Calculated properties

Sr2N2(CN2) in C2/m, no spin
functional: DFT-r2SCAN
crystal density: 3.51 g/cm³
energy of cohesion: 5.07 eV/atom
DOS(EF): 0.451 per eV per atom

perovskite YTiO3, transition: Curie
functional: r2SCAN+U fit to orders
paramagnetic Curie temperature θp by total-energy mapping of magnetic orders: 76 K
width of the magnon spectrum from mapping the energies of magnetic orders onto a spin model: 75 meV
spin wave stiffness coefficient from exchange constants fitted to spin configurations: 100 meV Å²
lab value: Curie-Weiss temperature 33 K (magnetic susceptibility)

Ca5Pb9MnSi9O33 in P-6
functional: DFT-r2SCAN
crystal density: 5.67 g/cm³
energy relative to competing phases: 1 meV atom⁻¹
energy of cohesion: 5.64 eV/atom
lab value: density 5.69 g/cm³ (ganomalite, calculated from unit cell, X-ray cell)

ordered MgTe0.5Se0.5 in I-42d
functional: DFT-PBE
crystal density: 3.48 g/cm³
energy relative to competing phases: 13 meV atom⁻¹
energy of cohesion: 3.07 eV/atom